{"compound": "La5RuSe4", "space_group": "I4/m, #87", "method": "GGA-PBEsol", "formation energy per atom [eV atom⁻¹]": -1.60}
{"compound": "Hf3VS4Se4", "space_group": "Pm, #6", "method": "r²SCAN", "remark": "doubtful: it includes the strain energy of another functional's geometry", "formation energy per atom [eV atom⁻¹]": -1.47}
{"compound": "TiS5", "space_group": "Cmcm", "method": "r2SCAN+D3(BJ)", "formation energy per atom [eV atom⁻¹]": -0.76}
{"compound": "TiAl5", "space_group": "Cmmm, #65", "method": "PET-OMAD-S (machine-learned potential)", "formation energy per atom [eV atom⁻¹]": -0.23}
{"compound": "Ru2RhAl3", "space_group": "P4/mmm, #123", "method": "DFT-LDA", "remark": "doubtful: it includes the strain energy of another functional's geometry", "formation energy per atom [eV atom⁻¹]": -0.81}
{"compound": "Pb4SnSSe4", "space_group": "I4/m, #87", "method": "HSE", "formation energy per atom [eV atom⁻¹]": -0.55}
{"compound": "InAl4As2Sb3", "space_group": "R3m, #160", "method": "r2SCAN+rVV10", "formation energy per atom [eV atom⁻¹]": -0.31}
{"compound": "YZrGe", "space_group": "I4/mmm, #139", "method": "GGA-PBEsol", "formation energy per atom [eV atom⁻¹]": -0.78}
{"compound": "YGaI4", "space_group": "C2/m, #12", "system": "freestanding sheet, 1 monolayer", "method": "r2SCAN+rVV10", "formation energy per atom [eV atom⁻¹]": -1.37}
{"compound": "AuSb2S2", "space_group": "P21/m", "system": "sheet, 1 layer", "method": "rVV10", "formation energy per atom [eV atom⁻¹]": -0.07}
{"compound": "FePt2Ni", "space_group": "I-4m2, #119", "method": "r²SCAN", "formation energy per atom [eV atom⁻¹]": -0.23}
{"compound": "SbP5", "space_group": "P2_1/m, #11", "method": "HSE", "remark": "doubtful: it includes the strain energy of another functional's geometry", "formation energy per atom [eV atom⁻¹]": 0.11}
{"compound": "Ag2AlBSe4", "space_group": "I-4, #82", "method": "MACE-MPA-0 (machine-learned potential)", "formation energy per atom [eV atom⁻¹]": -0.33}
{"compound": "Mn4CoTe6", "space_group": "R-3", "method": "HSE", "remark": "doubtful", "formation energy per atom [eV atom⁻¹]": -0.50}
{"compound": "In3Ga2AsSb4", "space_group": "Imm2", "method": "HSE", "remark": "doubtful: it includes the strain energy of another functional's geometry", "formation energy per atom [eV atom⁻¹]": -0.25}
{"compound": "La2NTe", "space_group": "P4/nmm", "method": "GGA-PBEsol", "formation energy per atom [eV atom⁻¹]": -1.55}
{"compound": "La2NiGa6", "space_group": "Fm-3m, #225", "method": "MACE-MPA-0 (machine-learned potential)", "formation energy per atom [eV atom⁻¹]": -0.61}
{"compound": "ZrTaW4", "space_group": "P6_3mc, #186", "method": "rMS-RPBEl", "remark": "doubtful: it includes the strain energy of another functional's geometry", "formation energy per atom [eV atom⁻¹]": -0.02}
{"compound": "RhAg8", "space_group": "I4/mmm, #139", "method": "HSE", "remark": "doubtful: it includes the strain energy of another functional's geometry", "formation energy per atom [eV atom⁻¹]": 0.08}
{"compound": "ZrPt6Zn5", "space_group": "Cmmm, #65", "method": "HSE", "remark": "doubtful: it includes the strain energy of another functional's geometry", "formation energy per atom [eV atom⁻¹]": -0.82}
{"compound": "Au2Ag8Zn", "space_group": "C2/m, #12", "method": "GAM", "remark": "doubtful: it includes the strain energy of another functional's geometry", "formation energy per atom [eV atom⁻¹]": 0.02}
{"compound": "Ba2CaAlGaP4", "space_group": "Cm, #8", "method": "HSE", "formation energy per atom [eV atom⁻¹]": -1.04}
{"compound": "Mg3Ga2Al", "space_group": "Ibam, #72", "method": "r²SCAN", "formation energy per atom [eV atom⁻¹]": -0.11}
{"compound": "BaSi2", "space_group": "P4332", "measured": "BaSi2 (Pnma): formation enthalpy -36.6 kcal/mol (298 K)", "method": "HSE", "formation energy per atom [eV atom⁻¹]": -0.39}
{"compound": "IrRh2Al4", "space_group": "Cmmm, #65", "method": "OFR2", "formation energy per atom [eV atom⁻¹]": -0.90}
{"compound": "U2Pt2In", "space_group": "P4/mbm", "method": "MS-PBEl", "remark": "not the ground state; doubtful: it includes the strain energy of another functional's geometry", "formation energy per atom [eV atom⁻¹]": -0.42}
{"compound": "Ba2CuO3", "space_group": "Immm, #71", "method": "HSE", "remark": "doubtful: it includes the strain energy of another functional's geometry", "formation energy per atom [eV atom⁻¹]": -1.95}
{"compound": "Pd25Ge9", "space_group": "P-3, #147", "method": "SevenNet-l3i5 (machine-learned potential)", "formation energy per atom [eV atom⁻¹]": -0.46}
{"compound": "LaNi2Al5", "space_group": "Immm", "method": "GGA-PBEsol", "formation energy per atom [eV atom⁻¹]": -0.61}
{"compound": "In2Sn7", "space_group": "P-31m, #162", "method": "HSE", "remark": "doubtful: it includes the strain energy of another functional's geometry", "formation energy per atom [eV atom⁻¹]": 0.13}
{"compound": "La3Bi2Te", "space_group": "P-3m1, #164", "method": "GGA-PBEsol", "formation energy per atom [eV atom⁻¹]": -1.26}
{"compound": "Ag8Al3", "space_group": "C2/m, #12", "method": "MACE-MPA-0 (machine-learned potential)", "formation energy per atom [eV atom⁻¹]": -0.06}